Simulation summary

monocation [Al(C7H4O3)(H2O)4]⁺ in water solution, octahedral, singlet, ligand bound by 1 carboxyl O and 1 phenolic O; ligand, in any protonation state: salicylate by B3LYP-D4/C-PCM with no outer waters -> highest harmonic wavenumber 3812 cm-1
pristine Cu(111), surface Cu atom (bonded to 9 Cu, and to N of the adsorbate; 0.1 Å above the adsorbate-free surface's top heavy atom) beside intact adsorbed aniline, coverage 1.14 × 10¹⁴ cm⁻² by r2SCAN+rVV10 -> shortest bond length Cu-Cu 2.51 Å, longest bond length Cu-Cu 2.58 Å, bond length Cu-N (to the adsorbate) 2.21 Å
α-quartz SiO2 (P3221), interstitial Si, charge +2, C1 symmetry, local vibrational mode: the 3rd highest of 3 found about its light atoms, mostly of atoms other than the defect's Si, in a phonon gap by r2SCAN (remark: its lab check passed, but had no case like this; further local modes may be missing) -> harmonic wavenumber 928 cm-1, harmonic wavenumber (¹⁸O in place of ¹⁶O at an O 2.00 Å from the defect's Si) 898 cm-1
interstitial O in amorphous In-Ga-Zn oxide (In:Ga:Zn = 4:2:3), at a site where it rests at charge 0 as a peroxide ion, with O bonded to Ga at 1.96 Å, In at 2.19 Å, and O bonded to In at 2.09 Å, Zn at 2.19 Å, In at 2.64 Å, Fermi level at the conduction band minimum, against ½O2 by HISS (remark: a learned potential made the glass; not checked against measurements, and a related check on crystals missed; a single hole may be bound too weakly; one site in one model; includes a lasting rearrangement of the glass) -> formation energy (charge -1) -0.05 eV
substitutional hydrogen on an oxygen site (H_O) in amorphous Ga2O3, H sitting 1.56 Å from the Ga it is bonded to, first O neighbour of H at 2.41 Å, defect in the 0 charge state by r2SCAN (remark: a learned potential made the glass) -> Bader charge of H -0.42 e
β-trisilicon tetranitride (P63/m, No. 176), pair made of a N vacancy defect and a Si antisite on the N site, on N bonded to 3 Si at 1.74 Å on average and N bonded to 3 Si at 1.74 Å on average, magnetization 1 μB per cell at charge -1 and 0 μB per cell at charge -2 by r2SCAN + one-dimensional multiphonon theory with HSE06 coupling (remark: one charge is never the lowest (negative U); from an extrapolated curve; other routes probably dominate; such values missed their lab check badly, and real capture can be far faster) -> direct multiphonon capture cross-section at 300 K (hole capture at charge -2) 6.4e-24 cm²
hydroxylated monoclinic HfO2(-111) with 2.3 × 10¹⁴ terminal and 2.3 × 10¹⁴ bridging OH cm⁻², after adsorbing 0.8 × 10¹⁴ HF cm⁻², reaction HF(g) → HF(surface, split or whole), 1.31 nm^2 surface supercell by (RPA+rSE)@PBEsol//r2SCAN+rVV10 (remark: not checked against measurements; rSE may overbind here) -> mean reaction energy (from zero up to this coverage) -1.96 eV
amorphous Ga-Zn oxide (Ga:Zn = 1:1), Ga atom (with a share of the trapped electrons; neighbours O at 1.94, 2.01 and 2.02 Å; nearest metal Zn at 2.72 Å; 1.62 Å from the defect) at an O vacancy (charge 0; the missing O was bonded to 1 Ga and 3 Zn; nearest metals Ga at 1.6 Å, Zn at 1.8 Å, Zn at 2.5 Å, Zn at 2.7 Å and Ga at 3.6 Å) by LAK ΔSCF on r2SCAN geometries (remark: not checked against measurements; a learned potential made the glass) -> core-level Ga 2p binding-energy shift (relative to its element's mean in the defect-free film) -0.67 eV
SiHI3 adsorbed on Si/Ti-terminated C54-TiSi2(131) (axes a < b < c) by detailed balance with unit sticking on RPBE//rev-vdW-DF2 (remark: the same calculation in rev-vdW-DF2 missed its lab check on binding energies; an adsorbate has partly split; some starts fell apart, so it may be short-lived) -> log10 of the desorption rate constant in s⁻¹ (200 °C) 7.6, log10 of the desorption rate constant in s⁻¹ (300 °C) 9.1, log10 of the desorption rate constant in s⁻¹ (400 °C) 10.2
the reaction CH2CHC(O)CCHC* + O* → CHCHC(O)CCHC* + OH* on Mo(110) by rev-vdW-DF2 (remark: this method missed its lab check) -> activation barrier from the separately adsorbed reactants 1.41 eV
pristine NiSi(010) in the Pnma setting with b as the smallest lattice parameter, C atom (bonded to H, 2 C and Ni; one of 8 alike) of intact adsorbed NiCp2, coverage 0.89 × 10¹⁴ cm⁻² by RPBE ΔSCF on r2SCAN+rVV10 geometries (remark: not checked against measurements; the thin slab distorts; the surface is metastable, as it has a lower form; partly dissociated, with a bond stretched by over 18%; the hole is probably overscreened in this small cell; a charge-transfer final state, so the main line may lie higher) -> core-level C 1s binding-energy shift (relative to C bonded to 4 H in gaseous CH4, after adding the adsorbate-free surface's work function) -1.65 eV
reaction C6H6* → cyclo[CCHCHCHCHCH]* + H* on Si-terminated tetragonal MoSi2(112) precovered with 16.9 Si per nm², cell cross-section 1.24 nm^2 by r2SCAN+rVV10//rev-vdW-DF2 (remark: not checked against measurements; the surface itself rearranges; the layer rearranges into a lower form than its reference; the layer has a lower arrangement that the search missed) -> reaction energy (each species adsorbed separately) -0.78 eV
amorphous Ga-Zn oxide (Ga:Zn = 1:5), Zn atom (bonded to 4 O; 2.63 Å from the defect) at interstitial H (charge -1; as a hydroxyl; nearest metals Ga at 2.4 Å, Zn at 2.5 Å, Zn at 2.5 Å, Zn at 2.6 Å and Zn at 3.0 Å) by HSE06 on r2SCAN geometries (remark: such values missed their lab check; a learned potential made the glass; it may ionize in a larger cell; metals trap two of the electrons, and in HSE06 such forms are almost never as stable as charge +1; includes a lasting rearrangement of the glass) -> quadrupole coupling C_Q of ⁶⁷Zn 10.5 MHz
the gas-phase dissociative electron attachment e⁻ + MgF(OH) → MgF⁻ + OH by ωB97M-V//ωB97X-D3(BJ) (remark: not checked against measurements) -> thermochemical threshold energy at 0 K 3.24 eV
SiBr4 on Si-terminated NbSi2(10-12) by r2SCAN+rVV10//rev-vdW-DF2 (remark: the same calculation in rev-vdW-DF2 missed its lab check on binding energies) -> harmonic free energy of adsorption at 10 Pa (200 °C) 0.76 eV, harmonic free energy of adsorption at 10 Pa (300 °C) 1.01 eV, harmonic free energy of adsorption at 10 Pa (400 °C) 1.26 eV
Si(111) with one F on each top Si atom, etch step F2(g) → F (on a further Si) + F (on its neighbour Si and a further Si), with the surface's Si-Si parted (the first reaction of F2 near the Si-Si back bond of (*Si)2SiF2; once the site has reacted with 1 F2), 1.15 nm^2 surface supercell by r2SCAN+rVV10 (remark: an adsorbed atom starts beneath the surface) -> zero-point correction to the activation barrier (from the adsorbed state) -0.03 eV, zero-point correction to the transition-state energy (relative to the separated reactants) -0.01 eV, zero-point correction to the adsorption energy before reaction 0.02 eV, zero-point correction to the reaction energy (from the separated reactants to the product) 0.06 eV
O-site Cl in amorphous In-Zn mixed oxide ([In]:[Zn] = 2:1), charge -1, as a chloride ion, with two electrons trapped near it, with Cl bonded to Zn at 2.40 Å, In at 2.70 Å by r2SCAN (remark: a learned potential made the glass; in a larger cell the conduction band may take its electrons; the ion has left its site, so it's more like an interstitial near a neutral vacancy) -> highest harmonic wavenumber of the defect's atoms, with the host held 223 cm-1, Bader charge of that Cl -0.69 e
gas-phase dissociation SiH3CH2SiH2Me → CH3SiH2CH2SiH2 + H, parent molecule: 1,3-disilabutane by B2GP-PLYP-D3(BJ)//ωB97X-D3(BJ) (remark: not checked against measurements) -> bond dissociation energy at 0 K 3.80 eV
bare TiN(111), ending in Ti, removal of one surface atom as Ti(g), 0.93 nm^2 surface supercell by r2SCAN+rVV10 (remark: not checked against measurements; an upper bound) -> removal energy (at the easiest site found, with any ligands taken from the surface) 6.80 eV
β-ZrF4(100) plus one ZrF4 formula unit, reaction Zr(CH3)* + F* + CH4(g) → Zr(CH3)2* + HF(g) at the added Zr atom (originally bonded to 6 F), 1.54 nm^2 surface supercell by r2SCAN+rVV10 (remark: not checked against measurements) -> reaction energy of the ligand's uptake 2.42 eV
hydrogenated amorphous silicon carbide (a-SiC:H, 42 at.% H, Si40C44H60 cell), reaction Si-Si + NH3 → Si-NH2 + H-Si of one molecule with one Si-Si bond, at one 2.31 Å bond picked as typical, with the attacked Si bonded to 1 H, 2 C and 1 Si, and the leaving Si to 2 C and 2 Si at angles of 103°, 113° and 114° to the bond, at the transition state by r2SCAN+rVV10 (remark: the glass is a bond-switching model; other bonds change too) -> imaginary wavenumber with the rest of the glass held still 1163 cm-1, distance from the attacked Si to the leaving Si 2.62 Å, distance from the attacked Si to the molecule's N 1.91 Å, distance from the molecule's N to the transferred H 1.52 Å, distance from the leaving Si to the transferred H 1.80 Å
one W atom on a perfect, vacancy-free 1T-PtSe2 ML sheet (freestanding) by HSE06+rVV10 on r2SCAN+rVV10 geometries (remark: the same calculation in r2SCAN+rVV10 missed its lab check; may not be converged) -> binding energy (at its deepest site, against the free atom, positive if bound) 5.36 eV, energy relative to the free atom (at the transition state for passing through) -4.45 eV
gaseous ZnH(SiMe3), name: hydrido(trimethylsilyl)zinc by B2GP-PLYP-D3(BJ)//ωB97X-D3(BJ) (remark: not checked against measurements; the ion is at best metastable) -> adiabatic electron affinity -0.20 eV, anion vertical detachment energy 0.31 eV
clean m-ZrO2(-111), I atom (bonded to 2 Zr of the surface) of reacted SiH2I2 (split into H2ISi (on O and Zr) and I (on Zr)), coverage 0.75 × 10¹⁴ cm⁻² by r2SCAN on r2SCAN+rVV10 geometries (remark: other products may be lower) -> Bader charge of I (ground state) -0.63 e, Bader charge of I (with the core hole, counting its charge) 0.07 e, adsorbate's gain of Bader electrons with the core hole (which overstates the charge transfer) 0.27
corundum (aluminium oxide), pair made of an Al vacancy defect and a C substitutional on Al, charge +2, spin 2, about C1 symmetry, nucleus: O with 3 Al at 1.87 to 1.94 Å, 5.07 Å from the atom with the most spin, mean of 2 alike by r2SCAN on HSE06 geometries (remark: the ground state is unsure; in a test radical the isotropic part was over 25% off the all-electron value) -> isotropic ¹⁷O hyperfine coupling a -21.7 MHz, axial ¹⁷O hyperfine coupling b (A∥ = a + 2b) -27.0 MHz
gas-phase ion-pair formation e⁻ + ZrF4(thf) → ZrF3(thf)⁺ + F⁻ + e⁻, thf: tetrahydrofuran by ωB97M-V//ωB97X-D3(BJ) (remark: not checked against measurements) -> thermochemical threshold energy at 0 K 8.93 eV
amorphous In-Ga-Zn oxide (In:Ga:Zn = 2:2:1), O atom (bonded to 1 In and 2 Ga at 1.82 to 2.14 Å), defect-free, quenched sample 5 by r2SCAN with semicore states (remark: such values missed their lab check; a learned potential made the glass; the sign means little, as η is near 1) -> quadrupole coupling C_Q of ¹⁷O -4.72 MHz
single Mo atom adsorbed on a pseudomorphic Nb bilayer on Ta(110) by PBEsol (remark: not checked against measurements; the added element's arrangement is assumed) -> hopping diffusion barrier in the easiest direction 0.394 eV
(110)-oriented α-PdCl2, reaction Pd(TMEDA)* + 2 Cl* → Pd vacancy + PdCl2(TMEDA)(g) (TMEDA = tetramethylethylenediamine) at a top Pd atom (originally bonded to 4 Cl), 1.55 nm^2 surface supercell by HSE06-D3(BJ)//r2SCAN+rVV10 (remark: not checked against measurements) -> desorption energy of the etch product 3.61 eV
hydrogenated amorphous silicon carbonitride (SiCN:H) with 39% H (modelled as Si36N22C28H54), reaction Si-N + H2 → Si-H + H-N of one molecule with one Si-N bond, at one 1.75 Å bond picked for a low transition state, with the attacked Si bonded to 2 N and 2 C, and the leaving N to 1 H and 2 Si at angles of 108° and 115° to the bond, at the transition state by r2SCAN+rVV10 (remark: the glass is a bond-switching model; the highest of 2 saddles; the attacked bond doesn't fully break) -> Bader charge of the attacked Si 2.86 e, Bader charge of the leaving N -1.84 e, Bader charge of the molecule's attacking H -0.57 e, Bader charge of the transferred H 0.40 e
cuprite dicopper oxide, Bi substitutional on Cu by r2SCAN -> distance from the Bi atom to its nearest neighbour, O (charge +2) 2.28 Å, displacement of the Bi atom from the lattice site (charge +2) 0.04 Å, distance from the Bi atom to its nearest neighbour, O (charge +1) 2.30 Å, displacement of the Bi atom from the lattice site (charge +1) 0.01 Å, distance from the Bi atom to its nearest neighbour, O (charge 0) 2.34 Å, displacement of the Bi atom from the lattice site (charge 0) 0.00 Å
bare Co(0001), bis(ethylcyclopentadienyl)ruthenium adsorbed on a full inhibitor layer of acetylacetone (enol) (bound by Hacac → C5H7O2* + ½ H2; 2.7 per nm²), 1.47 nm² cell, gas at 10 Pa by transition-state theory on r2SCAN+rVV10 (remark: not checked against measurements; with estimated vibrations) -> log10 of the equilibrium fractional coverage by the intact molecule, ignoring reactions (250 °C) -7.7